Relaxed structures from a DFT study of these cases:
- an O vacancy with added H near the interface of Al2O3 on GaN(0001)
- an O vacancy near the interface of Al2O3 on GaN(0001)

They can include metastable forms and reference structures, such as a clean host or a free molecule. Learned potentials proposed many of the starting structures, and made any amorphous part.

A periodic cell (Al52Ga75H5N75O78, charge -1), relaxed in r2SCAN:
285
Lattice="11.4785 0 0 -0.4415 11.47 0 -0.3313 -0.3754 23.6772" pbc="T T T"
N 7.895 5.499 0.038
N 8.776 2.452 0.104
N 2.547 4.016 0.085
N 10.982 4.794 0.089
N 6.997 8.552 0.132
N 0.82 10.119 0.089
N 6.565 0.17 0.213
N 0.365 1.697 0.189
N 4.776 6.262 0.186
N 1.706 7.072 0.245
N 3.921 9.36 0.164
N 10.082 7.84 0.271
N 9.183 10.884 0.265
Ga 5.193 1.487 0.676
Ga 2.187 2.203 0.701
Ga 10.508 3.021 0.749
Ga 7.394 3.739 0.673
Ga 2.588 10.639 0.748
Ga 8.327 0.726 0.833
Ga 4.338 4.466 0.752
Ga 1.244 5.253 0.786
Ga 9.612 6.01 0.781
Ga 6.587 6.752 0.764
Ga 3.505 7.575 0.812
Ga 0.372 8.369 0.83
Ga 5.689 9.82 0.792
Ga 10.982 11.358 0.809
Ga 8.713 9.08 0.869
N 5.215 1.443 2.663
N 2.137 2.205 2.671
N 10.529 2.978 2.705
N 7.426 3.731 2.67
N 4.333 4.489 2.713
N 1.25 5.269 2.731
N 9.64 6.02 2.734
N 6.559 6.789 2.723
N 3.462 7.565 2.749
N 5.673 9.854 2.737
N 2.571 10.626 2.709
N 10.973 11.383 2.744
N 8.313 0.691 2.762
N 0.379 8.335 2.762
N 8.749 9.092 2.792
Ga 3.459 0.94 3.337
Ga 5.669 3.217 3.326
Ga 2.571 3.981 3.349
Ga 7.87 5.502 3.348
Ga 4.789 6.274 3.346
Ga 6.533 0.181 3.353
Ga 0.377 1.706 3.353
Ga 8.755 2.485 3.354
Ga 10.966 4.754 3.373
Ga 1.697 7.047 3.384
Ga 10.084 7.805 3.378
Ga 6.981 8.571 3.389
Ga 3.898 9.359 3.362
Ga 0.822 10.118 3.391
Ga 9.201 10.884 3.391
N 6.539 0.177 5.302
N 3.446 0.934 5.294
N 0.368 1.694 5.308
N 8.762 2.468 5.309
N 5.666 3.222 5.286
N 2.563 3.983 5.304
N 10.962 4.749 5.323
N 7.873 5.516 5.299
N 4.784 6.287 5.297
N 1.687 7.04 5.327
N 10.084 7.805 5.323
N 6.988 8.586 5.331
N 3.89 9.356 5.31
N 0.806 10.105 5.331
N 9.206 10.878 5.336
Ga 8.309 0.68 5.945
Ga 5.208 1.443 5.937
Ga 7.43 3.737 5.94
Ga 4.336 4.499 5.915
Ga 6.554 6.793 5.938
Ga 3.457 7.565 5.937
Ga 5.656 9.866 5.95
Ga -0.064 -0.087 5.983
Ga 2.127 2.201 5.96
Ga 10.528 2.964 5.964
Ga 1.245 5.257 5.972
Ga 9.634 6.024 5.958
Ga 0.366 8.32 5.974
Ga 8.768 9.086 5.964
Ga 2.564 10.625 5.967
N -0.053 -0.101 7.935
N 8.307 0.67 7.893
N 5.19 1.443 7.881
N 2.118 2.197 7.914
N 10.531 2.951 7.919
N 7.432 3.738 7.888
N 4.331 4.509 7.857
N 1.233 5.248 7.931
N 9.628 6.019 7.903
N 6.564 6.81 7.88
N 3.453 7.571 7.877
N 0.366 8.306 7.914
N 8.786 9.084 7.908
N 5.651 9.876 7.894
N 2.547 10.62 7.911
Ga 6.529 0.197 8.539
Ga 8.753 2.45 8.526
Ga 5.651 3.229 8.486
Ga 2.587 3.974 8.53
Ga 7.865 5.527 8.55
Ga 4.79 6.299 8.477
Ga 7 8.611 8.505
Ga 3.878 9.358 8.528
Ga 9.207 10.877 8.546
Ga 3.434 0.922 8.571
Ga 0.368 1.674 8.598
Ga 10.924 4.746 8.564
Ga 1.695 7.05 8.553
Ga 10.099 7.785 8.593
Ga 0.805 10.06 8.627
N 5.644 3.244 10.409
N 4.813 6.316 10.399
N 7.007 8.665 10.438
N 6.504 0.242 10.483
N 3.407 0.919 10.523
N 8.749 2.45 10.463
N 2.617 3.962 10.491
N 10.891 4.741 10.535
N 7.831 5.525 10.512
N 1.734 7.004 10.488
N 10.087 7.751 10.528
N 3.863 9.371 10.469
N 9.219 10.89 10.486
N 0.36 1.661 10.58
N 0.801 9.999 10.576
Ga 7.399 3.715 11.033
Ga 4.391 4.552 11.038
Ga 1.244 5.223 10.982
Ga 8.811 9.102 11.046
Ga 5.642 9.917 11.04
Ga 5.158 1.508 11.139
Ga 10.484 2.933 11.121
Ga 6.538 6.869 11.069
Ga 3.489 7.572 11.052
Ga -0.053 -0.173 11.196
Ga 8.294 0.664 11.158
Ga 2.133 2.209 11.197
Ga 2.523 10.601 11.191
Ga 9.56 6.03 11.255
Ga 0.389 8.145 11.49
H 8.338 0.611 12.694
O 1.122 4.994 12.812
O 6.618 7.4 12.835
O 4.824 1.883 12.92
O 7.298 3.356 12.856
O 4.779 4.744 12.891
O 3.893 7.485 12.858
O 9.082 9.023 12.916
O 5.333 10.003 12.857
O 1.81 2.42 13.046
O -0.342 10.973 13.042
O 10.372 2.995 13.063
O 9.064 6.154 13.116
O 2.53 10.876 13.082
Al 5.588 3.276 13.722
Al 8.175 7.699 13.685
Al 0.473 3.602 13.787
Al 5.287 8.383 13.782
Al 8.705 2.901 13.856
Al 4.044 6.038 13.878
Al 0.878 6.382 13.891
Al 4.157 10.903 13.898
Al 10.427 9.597 13.997
Al 1.541 -0.203 14.278
Al 2.791 2.434 14.543
O 2.478 6.081 14.746
O 8.588 1.36 14.767
O -0.292 5.179 14.79
Al 9.335 5.729 14.905
H 0.407 7.553 14.851
O 6.913 8.648 14.853
O 4.207 9.416 14.926
O 5.468 0.471 15.027
O 4.105 3.572 14.984
O 5.066 6.851 15.028
O 0.528 9.699 15.011
O 8.912 4.028 15.146
O 9.451 7.603 15.123
O 0.349 0.828 15.23
O 2.961 0.782 15.23
O 6.596 2.977 15.229
O 9.325 10.345 15.231
Al 10.073 0.596 15.422
O 1.329 3.165 15.356
Al 6.954 1.186 15.616
O 7.478 5.943 15.728
Al 7.866 9.668 15.96
Al 6.436 7.33 16.116
Al 0.695 8.416 16.248
Al 7.424 4.221 16.276
Al 4.421 0.837 16.504
Al 2.49 6.444 16.48
Al -0.125 5.052 16.587
Al 3.958 9.164 16.61
O 7.174 11.12 16.581
Al 0.599 2.009 16.68
Al 4.342 3.936 16.714
O 2.457 8.232 16.718
O 10.262 1.515 16.886
O 9.756 5.781 16.909
O 0.793 6.484 16.919
Al 9.454 7.549 17.036
O 7.856 8.317 17.122
O 6.069 1.452 17.226
O 3.757 2.373 17.294
O 5.21 8.032 17.318
O 10.749 8.786 17.289
O 5.907 4.485 17.373
O 3.253 5.198 17.423
O 3.9 10.742 17.421
O 0.082 3.6 17.516
O 8.468 3.808 17.76
Al 7.004 0.338 18.119
Al 9.416 2.41 18.099
O 1.433 1.461 18.201
Al 9.066 5.315 18.694
O 8.404 1.115 18.8
O 9.624 7.125 18.934
Al 3.372 2.38 19.021
Al 10.338 9.334 18.962
O 1.934 10.039 18.978
Al 5.094 7.632 19.051
Al 5.914 4.613 19.191
O 5.799 10.689 19.228
O -0.599 11.019 19.229
Al 1.545 0.071 19.318
O 8.714 10.078 19.314
Al 3.776 10.535 19.318
Al 0.335 3.402 19.354
O 2.178 3.691 19.401
Al 2.942 5.334 19.407
O 4.683 5.965 19.424
O 10.495 2.185 19.5
O 10.696 4.903 19.473
O 1.67 6.602 19.476
O 3.757 8.632 19.531
Al 9.85 0.446 19.654
O 3.4 0.733 19.688
O 4.867 3.254 19.697
O 7.547 5.162 19.717
Al 1.916 8.415 19.701
Al -0.212 6.636 19.75
Al 7.103 9.66 19.806
O 6.532 8.043 19.914
O 0.084 8.444 19.888
O 1.499 -0.134 21.258
O 0.554 3.572 21.304
O 3.061 5.163 21.332
O 3.867 10.587 21.306
O 9.351 0.6 21.397
O 6.758 2.065 21.368
O 10.813 6.319 21.519
O 1.939 8.633 21.528
O 3.459 2.335 21.626
Al 5.276 2.937 21.59
O 8.98 3.842 21.58
O 5.831 4.763 21.571
O 7.289 9.732 21.587
Al 3.176 0.504 21.686
Al 7.628 5.122 21.653
O 8.065 6.913 21.718
O 10.115 9.272 21.741
O 4.858 7.628 21.771
Al 8.382 2.115 21.892
Al 2.253 3.657 21.866
Al 10.634 4.513 21.863
Al 6.66 8.054 21.861
Al 0.495 9.698 21.853
Al 4.509 5.89 22.004
Al 3.628 8.962 21.966
Al 9.68 7.528 22.118
Al 8.8 10.452 22.122
H 0.032 1.286 22.845
H 6.266 -0.22 22.868
H 1.369 6.736 22.902
N 3.128 0.525 23.669
N 5.301 2.867 23.672

A periodic cell (Al52Ga75H5N75O78, charge -1), relaxed in r2SCAN:
285
Lattice="11.4785 0 0 -0.4415 11.47 0 -0.3313 -0.3754 23.6772" pbc="T T T"
N 7.865 5.491 0.034
N 0.792 10.084 0.024
N 8.748 2.449 0.106
N 2.533 3.993 0.078
N 10.957 4.783 0.089
N 4.753 6.258 0.143
N 6.964 8.549 0.135
N 6.543 0.17 0.215
N 0.342 1.681 0.171
N 1.691 7.059 0.232
N 3.906 9.362 0.176
N 10.046 7.827 0.286
N 9.149 10.877 0.277
Ga 5.161 1.473 0.668
Ga 2.163 2.184 0.693
Ga 10.486 3.01 0.746
Ga 7.364 3.73 0.666
Ga 4.316 4.47 0.741
Ga 2.545 10.62 0.733
Ga 8.303 0.728 0.841
Ga 1.225 5.239 0.775
Ga 9.588 5.995 0.785
Ga 6.556 6.746 0.755
Ga 3.49 7.567 0.798
Ga 0.347 8.353 0.816
Ga 5.672 9.826 0.808
Ga 10.964 11.334 0.777
Ga 8.684 9.073 0.877
N 5.197 1.445 2.654
N 2.127 2.203 2.659
N 10.519 2.974 2.699
N 7.407 3.731 2.66
N 4.323 4.494 2.698
N 1.243 5.267 2.717
N 9.627 6.016 2.733
N 6.543 6.791 2.711
N 3.455 7.567 2.734
N 0.37 8.336 2.748
N 5.662 9.862 2.743
N 2.554 10.628 2.693
N 10.966 11.38 2.718
N 8.298 0.696 2.765
N 8.734 9.095 2.795
Ga 3.445 0.94 3.337
Ga 0.369 1.701 3.345
Ga 5.653 3.219 3.325
Ga 2.564 3.98 3.341
Ga 7.854 5.504 3.341
Ga 4.778 6.277 3.345
Ga 6.521 0.189 3.361
Ga 8.743 2.49 3.352
Ga 10.96 4.751 3.365
Ga 1.691 7.048 3.37
Ga 10.074 7.806 3.369
Ga 6.966 8.573 3.388
Ga 3.883 9.364 3.356
Ga 0.81 10.121 3.385
Ga 9.195 10.891 3.381
N 6.539 0.193 5.308
N 3.445 0.949 5.293
N 0.376 1.703 5.299
N 8.762 2.481 5.304
N 5.663 3.234 5.283
N 2.568 3.99 5.294
N 10.969 4.755 5.311
N 7.869 5.526 5.287
N 4.786 6.298 5.293
N 1.695 7.053 5.31
N 10.086 7.82 5.311
N 6.984 8.598 5.324
N 3.89 9.373 5.302
N 0.81 10.124 5.323
N 9.212 10.9 5.323
Ga 8.314 0.694 5.949
Ga 5.206 1.459 5.947
Ga 7.43 3.748 5.934
Ga 4.335 4.512 5.922
Ga 9.636 6.032 5.932
Ga 6.556 6.807 5.937
Ga 3.464 7.581 5.933
Ga 8.766 9.109 5.941
Ga -0.06 -0.07 5.987
Ga 2.129 2.217 5.972
Ga 10.533 2.969 5.958
Ga 1.256 5.269 5.957
Ga 0.376 8.335 5.955
Ga 5.656 9.878 5.953
Ga 2.569 10.643 5.97
N -0.037 -0.072 7.94
N 8.324 0.691 7.898
N 5.199 1.469 7.892
N 2.128 2.231 7.932
N 10.548 2.957 7.91
N 7.443 3.755 7.878
N 4.339 4.534 7.864
N 1.258 5.274 7.908
N 9.643 6.034 7.869
N 6.582 6.833 7.877
N 3.48 7.599 7.869
N 0.393 8.336 7.887
N 8.789 9.127 7.876
N 5.666 9.894 7.897
N 2.569 10.654 7.914
Ga 6.543 0.219 8.537
Ga 8.768 2.475 8.528
Ga 5.664 3.258 8.495
Ga 10.953 4.76 8.52
Ga 7.882 5.542 8.527
Ga 4.809 6.324 8.488
Ga 1.722 7.075 8.534
Ga 10.104 7.824 8.514
Ga 7.024 8.634 8.508
Ga 3.893 9.384 8.54
Ga 3.441 0.957 8.598
Ga 0.385 1.696 8.631
Ga 2.596 4.012 8.56
Ga 0.827 10.09 8.616
Ga 9.229 10.9 8.56
N 5.668 3.286 10.412
N 4.858 6.347 10.408
N 10.091 7.807 10.414
N 7.051 8.69 10.446
N 6.53 0.263 10.476
N 8.77 2.48 10.464
N 2.627 4.027 10.536
N 10.932 4.755 10.463
N 7.868 5.539 10.491
N 1.787 7.047 10.455
N 3.893 9.412 10.485
N 9.262 10.918 10.512
N 3.415 0.977 10.558
N 0.386 1.691 10.637
N 0.844 10.045 10.558
Ga 1.253 5.3 11.013
Ga 5.683 9.936 11.033
Ga 5.195 1.542 11.138
Ga 10.5 2.98 11.137
Ga 7.423 3.742 11.052
Ga 4.421 4.592 11.078
Ga 9.62 6.07 11.089
Ga 6.593 6.889 11.064
Ga 3.529 7.603 11.075
Ga 8.863 9.126 11.077
Ga -0.005 -0.161 11.243
Ga 8.32 0.694 11.151
Ga 2.558 10.648 11.216
Ga 2.149 2.287 11.265
Ga 0.396 8.198 11.381
H 8.344 0.66 12.684
O 0.823 5.25 12.81
O 6.822 7.335 12.843
O 4.936 1.901 12.904
O 7.333 3.46 12.89
O 4.766 4.756 12.93
O 4.018 7.499 12.852
O 5.465 9.954 12.863
O 9.507 6.321 13.009
O 9.251 9.046 12.955
O 1.802 2.686 13.119
O 10.347 3.074 13.072
O -0.151 10.887 13.085
O 2.628 10.928 13.125
Al -0.152 6.611 13.5
Al 5.582 3.301 13.746
Al 8.342 7.721 13.687
Al 0.395 3.821 13.819
Al 5.429 8.319 13.791
Al 8.702 2.895 13.878
Al 4.033 6.074 13.935
Al 4.26 10.8 13.878
Al 10.685 9.514 14.083
Al 1.638 -0.084 14.33
H -0.057 7.952 14.487
O 8.584 1.305 14.725
Al 2.676 2.628 14.673
O 11 5.248 14.836
O 2.57 5.959 14.819
O 7.019 8.631 14.865
O 4.3 9.356 14.929
O 5.418 0.436 15.027
O 5.215 6.85 14.981
O 0.305 0.969 15.108
O 4.117 3.573 15.059
O 6.583 2.917 15.234
O 9.322 7.424 15.22
O 2.878 0.966 15.298
O 8.881 3.911 15.27
Al 9.2 5.624 15.256
O 0.765 9.932 15.294
O 9.468 10.261 15.262
Al 10.072 0.545 15.374
O 1.175 3.358 15.486
Al 6.94 1.128 15.569
O 7.442 5.803 15.903
Al 7.973 9.624 15.984
Al 6.515 7.307 16.139
Al 7.343 4.073 16.41
Al 2.362 6.416 16.447
Al 4.396 0.864 16.497
O 7.228 11.088 16.54
Al -0.066 4.903 16.56
Al 4.017 9.108 16.604
Al 0.519 1.948 16.675
Al 4.288 3.966 16.783
O 2.5 8.188 16.765
O 10.245 1.333 16.913
Al 0.977 9.178 16.863
O 9.762 5.725 17.047
O 0.772 6.281 17.07
Al 9.568 7.532 17.102
O 6.084 1.404 17.203
O 7.938 8.294 17.17
O 5.271 8.008 17.328
O 3.763 2.376 17.362
O 10.774 8.825 17.394
O 3.895 10.72 17.407
O 5.861 4.409 17.475
O 3.233 5.229 17.494
O -0.173 3.461 17.593
O 8.445 3.739 17.853
Al 7.108 0.353 18.067
O 1.409 1.344 18.102
Al 9.548 2.417 18.084
O 1.538 9.846 18.483
Al 9.052 5.273 18.732
O 8.442 1.146 18.803
O 9.689 7.187 19.015
Al 5.04 7.645 19.047
Al 3.354 2.331 19.074
Al 10.264 9.267 19.09
Al 1.496 -0.031 19.204
O 5.864 10.741 19.204
Al 5.877 4.617 19.277
O 8.666 10.078 19.344
Al 4.043 10.617 19.306
O -0.656 10.973 19.312
Al 0.283 3.395 19.432
O 2.11 3.641 19.37
Al 2.889 5.311 19.365
O 3.712 8.779 19.403
O 4.633 5.991 19.492
O 1.659 6.626 19.532
O 3.365 0.583 19.583
O 10.525 2.13 19.578
O 10.665 4.892 19.576
Al 9.824 0.438 19.689
O 4.827 3.232 19.748
O 7.528 5.195 19.737
Al 1.913 8.425 19.651
Al -0.196 6.631 19.812
Al 7.086 9.649 19.828
O 6.47 8.059 19.922
O 0.092 8.483 20.071
O 1.553 -0.282 21.135
O 0.529 3.558 21.34
O 3.029 5.103 21.311
O 3.959 10.604 21.299
O 9.3 0.589 21.424
O 6.724 2.038 21.374
O 3.383 2.252 21.537
O 5.809 4.751 21.54
O 2.02 8.654 21.469
Al 5.247 2.91 21.598
O 8.943 3.834 21.588
O 10.795 6.326 21.571
O 7.216 9.74 21.605
Al 3.149 0.429 21.667
Al 7.603 5.121 21.666
O 8.018 6.914 21.725
O 4.815 7.638 21.744
O 10.012 9.251 21.742
Al 0.453 9.585 21.754
Al 8.349 2.106 21.894
Al 2.226 3.616 21.871
Al 10.599 4.512 21.86
Al 4.468 5.884 21.946
Al 6.617 8.054 21.872
Al 3.651 8.995 21.998
Al 9.627 7.517 22.138
Al 8.736 10.446 22.14
H -0.004 1.29 22.827
H 6.248 -0.225 22.871
H 1.352 6.712 22.889
N 3.096 0.5 23.641
N 5.259 2.856 23.648

A periodic cell (Al52Ga75H5N75O78, charge +2, net moment 1 μB), relaxed in r2SCAN:
285
Lattice="11.4785 0 0 -0.4415 11.47 0 -0.3313 -0.3754 23.6772" pbc="T T T"
N 3.453 0.864 0.006
N 5.608 3.218 -0.002
N 8.755 2.438 0.124
N 2.555 3.989 0.123
N 10.969 4.77 0.112
N 7.868 5.477 0.065
N 6.972 8.532 0.135
N 0.817 10.086 0.106
N 6.553 0.154 0.223
N 0.355 1.678 0.197
N 4.753 6.251 0.194
N 3.898 9.333 0.18
N 1.686 7.049 0.257
N 10.056 7.823 0.294
N 9.172 10.875 0.288
Ga 5.182 1.465 0.707
Ga 2.175 2.177 0.725
Ga 7.369 3.714 0.709
Ga 10.492 3 0.776
Ga 4.333 4.455 0.786
Ga 1.232 5.229 0.809
Ga 9.598 5.989 0.805
Ga 6.558 6.742 0.79
Ga 3.48 7.553 0.837
Ga 5.672 9.81 0.807
Ga 2.575 10.616 0.784
Ga 10.973 11.343 0.826
Ga 8.308 0.713 0.856
Ga 0.349 8.341 0.858
Ga 8.688 9.07 0.886
N 5.193 1.449 2.676
N 2.117 2.206 2.681
N 10.503 2.979 2.721
N 7.399 3.733 2.686
N 4.316 4.493 2.731
N 1.228 5.267 2.743
N 9.613 6.02 2.747
N 6.533 6.794 2.735
N 5.652 9.861 2.742
N 2.551 10.633 2.725
N 8.288 0.699 2.775
N 3.439 7.567 2.762
N 0.353 8.338 2.778
N 8.72 9.099 2.801
N 10.952 11.389 2.751
Ga 5.645 3.22 3.35
Ga 6.51 0.189 3.366
Ga 3.438 0.95 3.354
Ga 0.357 1.713 3.362
Ga 8.73 2.489 3.373
Ga 2.551 3.984 3.361
Ga 10.942 4.757 3.382
Ga 7.843 5.507 3.361
Ga 4.766 6.278 3.362
Ga 1.673 7.048 3.388
Ga 10.052 7.81 3.381
Ga 6.953 8.58 3.4
Ga 3.878 9.365 3.366
Ga 0.799 10.127 3.396
Ga 9.175 10.894 3.393
N 6.508 0.208 5.311
N 3.421 0.973 5.304
N 0.344 1.727 5.311
N 8.729 2.494 5.327
N 5.636 3.246 5.302
N 2.534 4.008 5.313
N 10.932 4.772 5.331
N 7.838 5.54 5.31
N 4.756 6.308 5.309
N 1.657 7.065 5.325
N 10.044 7.831 5.324
N 6.953 8.614 5.34
N 3.867 9.388 5.305
N 0.779 10.143 5.33
N 9.169 10.911 5.334
Ga 7.394 3.763 5.947
Ga 4.304 4.519 5.922
Ga 9.601 6.047 5.943
Ga 6.522 6.822 5.939
Ga 3.43 7.599 5.912
Ga 0.333 8.353 5.935
Ga 8.732 9.124 5.949
Ga 5.626 9.902 5.949
Ga 2.546 10.664 5.946
Ga 11.376 -0.048 5.961
Ga 8.272 0.708 5.956
Ga 5.182 1.473 5.952
Ga 2.097 2.233 5.971
Ga 10.498 2.987 5.965
Ga 1.217 5.283 5.96
N 3.421 7.629 7.846
N -0.106 -0.034 7.909
N 8.261 0.716 7.914
N 5.163 1.495 7.901
N 2.08 2.256 7.938
N 10.496 2.988 7.928
N 7.385 3.784 7.901
N 4.29 4.542 7.87
N 1.197 5.303 7.927
N 9.588 6.057 7.899
N 6.52 6.858 7.892
N 0.325 8.371 7.872
N 8.743 9.147 7.9
N 5.617 9.937 7.895
N 2.536 10.689 7.886
Ga 4.729 6.342 8.442
Ga 8.711 2.5 8.519
Ga 5.61 3.272 8.511
Ga 2.543 4.038 8.538
Ga 10.894 4.781 8.528
Ga 7.82 5.568 8.521
Ga 1.663 7.122 8.475
Ga 10.056 7.844 8.503
Ga 6.956 8.674 8.477
Ga 3.849 9.41 8.503
Ga 0.78 10.15 8.511
Ga 9.172 10.939 8.54
Ga 6.486 0.249 8.568
Ga 3.408 0.988 8.569
Ga 0.333 1.715 8.603
N 4.717 6.367 10.363
N 1.683 7.135 10.41
N 6.958 8.737 10.419
N 3.834 9.432 10.444
N 0.795 10.142 10.431
N 6.45 0.313 10.543
N 3.371 1.021 10.534
N 8.7 2.52 10.453
N 5.595 3.302 10.454
N 2.542 4.083 10.531
N 10.858 4.783 10.524
N 7.781 5.591 10.524
N 10.043 7.828 10.461
N 9.185 10.962 10.511
N 0.323 1.696 10.615
Ga 1.191 5.385 10.925
Ga 6.432 6.932 10.936
Ga 7.359 3.769 11.05
Ga 3.428 7.647 11.031
Ga 8.757 9.171 10.984
Ga 10.439 2.966 11.115
Ga 4.344 4.619 11.058
Ga 9.536 6.099 11.086
Ga 5.585 9.978 11.073
Ga 2.509 10.676 11.12
Ga -0.069 -0.156 11.203
Ga 8.252 0.747 11.151
Ga 5.09 1.583 11.203
Ga 2.079 2.31 11.18
Ga 0.362 8.368 11.18
H 8.307 0.814 12.703
O 0.675 5.743 12.709
O 6.327 7.444 12.707
H -0.052 5.113 12.814
O 7.289 3.406 12.893
O 4.762 4.796 12.903
O 3.701 7.505 12.857
O 8.984 8.974 12.865
O 5.212 10.028 12.888
O 4.67 2.028 13.033
O 1.889 2.649 13.042
O 10.305 2.931 13.015
O -0.188 10.571 12.977
O 2.501 10.897 12.991
O 8.87 6.301 13.296
Al 7.861 7.765 13.4
Al 5.06 8.413 13.743
Al 8.682 2.742 13.835
Al 5.63 3.365 13.782
Al 3.978 6.062 13.87
Al 10.512 9.239 13.862
Al 4.031 10.951 13.99
Al 0.408 2.874 14.085
Al 1.565 -0.211 14.167
O 0.185 1.079 14.437
Al 3.098 2.381 14.377
Al 0.708 6.305 14.455
O -0.24 7.777 14.473
O -0.031 4.586 14.729
O 8.696 1.235 14.841
O 2.465 6.056 14.774
O 7.018 8.547 14.802
Al 8.893 5.537 14.855
O 5.589 0.374 15.025
O 4.226 3.636 15.048
O 5.026 6.923 14.983
O 4.115 9.415 14.973
O 3.193 0.698 15.074
O 6.663 2.85 15.238
O 8.92 3.847 15.186
O 9.517 10.153 15.16
Al 10.244 0.443 15.274
O 1.648 2.787 15.533
O 0.844 10.24 15.543
Al 7.053 1.062 15.603
O 7.309 5.736 15.711
Al 8.023 9.559 15.896
Al 6.442 7.261 16.053
O 9.814 5.991 16.28
Al 7.396 4.034 16.403
Al -0.287 4.859 16.441
Al 4.555 0.77 16.519
Al 2.457 6.378 16.521
O 0.754 6.214 16.617
O 7.274 10.95 16.556
Al 4.008 9.097 16.663
O 10.679 1.258 16.794
Al 4.345 3.866 16.792
Al 0.863 2.031 16.889
O 2.497 8.139 16.855
O 8.082 8.113 16.92
Al 0.987 9.199 16.87
O 6.207 1.35 17.226
Al 9.649 7.421 17.238
O 3.842 2.257 17.346
O 5.322 8 17.323
O 10.783 8.764 17.426
O -0.061 3.498 17.543
O 5.939 4.327 17.494
O 3.282 5.155 17.465
O 3.981 10.687 17.488
O 8.699 3.803 17.761
Al 9.773 2.365 17.907
Al 7.213 0.264 18.064
O 1.577 1.452 18.391
O 1.505 9.831 18.538
O 8.628 1.109 18.573
O 9.686 6.702 18.849
Al 3.35 2.259 19.065
Al 9.05 5.007 19.055
Al 5.075 7.622 19.06
Al 10.438 9.441 19.051
Al 5.852 4.553 19.303
O 8.763 10.018 19.281
O 5.98 10.72 19.264
Al 1.625 -0.051 19.351
O 2.17 3.653 19.38
Al 2.942 5.277 19.405
O 4.661 5.959 19.449
O 1.653 6.558 19.394
O 3.726 8.742 19.411
Al 4.15 10.578 19.396
O -0.567 11.085 19.361
O 10.578 2.139 19.504
Al 0.397 3.324 19.527
Al 1.889 8.372 19.629
O 3.463 0.521 19.66
Al 9.872 0.495 19.69
O 10.757 4.742 19.68
O 4.803 3.196 19.75
O 7.489 5.023 19.831
Al -0.187 6.522 19.822
Al 7.196 9.596 19.847
O 6.528 8.023 19.903
O 0.012 8.33 19.943
O 1.617 -0.301 21.217
O 3.025 5.116 21.331
O 4.01 10.539 21.35
O 9.295 0.584 21.387
O 6.742 2.044 21.357
O 0.585 3.458 21.404
O 1.975 8.614 21.441
O 3.419 2.234 21.584
Al 5.253 2.89 21.635
O 8.976 3.813 21.593
O 5.777 4.728 21.59
O 10.807 6.283 21.569
O 7.333 9.672 21.604
Al 3.228 0.408 21.743
O 8.058 6.87 21.711
O 4.833 7.602 21.726
Al 7.583 5.075 21.766
O 10.117 9.257 21.76
Al 8.348 2.096 21.931
Al 2.275 3.597 21.937
Al 10.648 4.458 21.898
Al 6.65 8.017 21.888
Al 0.503 9.616 21.902
Al 4.464 5.866 22.021
Al 3.636 8.932 22.009
Al 9.666 7.502 22.154
Al 8.809 10.442 22.159
H 6.247 -0.233 22.879
H 0.016 1.296 22.853
H 1.345 6.7 22.915
